DFT results

With r²SCAN+rVV10 with HSE06 band edges, we obtain for a GaS/antimonene van der Waals heterostructure a band offset CBM(GaS) − CBM(antimonene) of -0.140 eV.
With r²SCAN+rVV10 with HSE06 band edges, we obtain for PdSe2 on WSe2 a band offset CBM(PdSe2) − CBM(WSe2) of -0.154 eV.
With r²SCAN+rVV10 with HSE06 band edges, we obtain for a GaS/GaTe van der Waals heterostructure a band offset CBM(GaS) − CBM(GaTe) of -0.018 eV.
Calculations on a HfNI/In2Se3-tet van der Waals heterostructure with r²SCAN+rVV10 with HSE06 band edges yield a band offset CBM(HfNI) − CBM(In2Se3-tet) of 0.110 eV.
With r²SCAN+rVV10 with HSE06 band edges, we obtain for a WS2/In2Se3-tet van der Waals heterostructure a band offset CBM(WS2) − CBM(In2Se3-tet) of 0.169 eV.
With r²SCAN+rVV10 with HSE06 band edges, we obtain for a WSTe/GeSe van der Waals heterostructure a band offset CBM(WSTe) − CBM(GeSe) of 0.140 eV.
With r²SCAN+rVV10 with HSE06 band edges, we obtain for a MoTeS/PtS2 van der Waals heterostructure a band offset CBM(MoTeS) − CBM(PtS2) of -0.447 eV.
With r²SCAN+rVV10 with HSE06 band edges, we obtain for a MoTeS/WSe2 van der Waals heterostructure a band offset CBM(MoTeS) − CBM(WSe2) of -1.177 eV.
With r²SCAN+rVV10 with HSE06 band edges, we obtain for SnSe on MoSi2N4 a band offset CBM(SnSe) − CBM(MoSi2N4) of 0.484 eV.
With r²SCAN+rVV10 with HSE06 band edges, we obtain for MgPSe3 on BiOI a band offset CBM(MgPSe3) − CBM(BiOI) of 1.221 eV.
With r²SCAN+rVV10 with HSE06 band edges, we obtain for a WSeS/Mo0.75W0.25Se2 van der Waals heterostructure a band offset CBM(WSeS) − CBM(Mo0.75W0.25Se2) of -0.230 eV.
With r²SCAN+rVV10 with HSE06 band edges, we obtain for a MoS2/GaSe van der Waals heterostructure a band offset CBM(MoS2) − CBM(GaSe) of -0.788 eV.
Calculations on a GeS/GaS van der Waals heterostructure with r²SCAN+rVV10 with HSE06 band edges yield a band offset CBM(GeS) − CBM(GaS) of 0.424 eV.
Calculations on a TeO2/WSe2 van der Waals heterostructure with r²SCAN+rVV10 with HSE06 band edges yield a band offset CBM(TeO2) − CBM(WSe2) of 0.542 eV.
With r²SCAN+rVV10 with HSE06 band edges, we obtain for a WTeSe/GaS van der Waals heterostructure a band offset CBM(WTeSe) − CBM(GaS) of -0.373 eV.
Calculations on an In2Se3-oct/GeSe van der Waals heterostructure with r²SCAN+rVV10 with HSE06 band edges (remark: unreliable, as it has next to no gap) yield a band offset CBM(In2Se3-oct) − CBM(GeSe) of -1.562 eV.
With r²SCAN+rVV10 with HSE06 band edges, we obtain for a TeO2/SnS2 van der Waals heterostructure a band offset CBM(TeO2) − CBM(SnS2) of 1.968 eV.
With r²SCAN+rVV10 with HSE06 band edges, we obtain for HfSSe on Mo0.25W0.75Se2 a band offset CBM(HfSSe) − CBM(Mo0.25W0.75Se2) of -1.151 eV.
Calculations on Mo0.25W0.75Te2 on PtTeSe with r²SCAN+rVV10 with HSE06 band edges yield a band offset CBM(Mo0.25W0.75Te2) − CBM(PtTeSe) of 0.656 eV.
With r²SCAN+rVV10 with HSE06 band edges, we obtain for a WSe2/ZrNI van der Waals heterostructure a band offset CBM(WSe2) − CBM(ZrNI) of 0.702 eV.
Calculations on PtSTe on PtTeSe with r²SCAN+rVV10 with HSE06 band edges yield a band offset CBM(PtSTe) − CBM(PtTeSe) of 0.528 eV.
With r²SCAN+rVV10 with HSE06 band edges, we obtain for a SiH/WSe2 van der Waals heterostructure a band offset CBM(SiH) − CBM(WSe2) of 0.891 eV.
Calculations on WSTe on HfNBr with r²SCAN+rVV10 with HSE06 band edges yield a band offset CBM(WSTe) − CBM(HfNBr) of 1.102 eV.
Calculations on a HfSSe/MoTe2 van der Waals heterostructure with r²SCAN+rVV10 with HSE06 band edges yield a band offset CBM(HfSSe) − CBM(MoTe2) of -0.985 eV.
Calculations on In2Se3-oct on CdI2 with r²SCAN+rVV10 with HSE06 band edges yield a band offset CBM(In2Se3-oct) − CBM(CdI2) of -1.816 eV.
Calculations on a HfNBr/PtSe2 van der Waals heterostructure with r²SCAN+rVV10 with HSE06 band edges yield a band offset CBM(HfNBr) − CBM(PtSe2) of 0.068 eV.
With r²SCAN+rVV10 with HSE06 band edges, we obtain for Mo0.5W0.5Se2 on GaS a band offset CBM(Mo0.5W0.5Se2) − CBM(GaS) of -0.163 eV.
With r²SCAN+rVV10 with HSE06 band edges, we obtain for a WTeSe/HfSe2 van der Waals heterostructure a band offset CBM(WTeSe) − CBM(HfSe2) of 0.815 eV.
With r²SCAN+rVV10 with HSE06 band edges, we obtain for WSSe on Mo0.75W0.25Te2 a band offset CBM(WSSe) − CBM(Mo0.75W0.25Te2) of 0.361 eV.
With r²SCAN+rVV10 with HSE06 band edges, we obtain for a Sb2Te2Se/MoS2 van der Waals heterostructure a band offset CBM(Sb2Te2Se) − CBM(MoS2) of -0.331 eV.
Calculations on a GeS/MgPSe3 van der Waals heterostructure with r²SCAN+rVV10 with HSE06 band edges yield a band offset CBM(GeS) − CBM(MgPSe3) of 0.457 eV.
With r²SCAN+rVV10 with HSE06 band edges, we obtain for MoSeTe on HfS2 (remark: unreliable, as it has next to no gap) a band offset CBM(MoSeTe) − CBM(HfS2) of 1.329 eV.